Computed values

When Ge3S4Te2 (P3m1) is calculated with v2-sregTM, the density of states within about 0.2 eV of the Fermi level is 0.482 states/eV per atom.

We ran PBEsol+SOC on Ir2Ti3Zr3 (R32, No. 155) and found that its density of states within about 0.2 eV of the Fermi level is 1.234 states/eV per atom.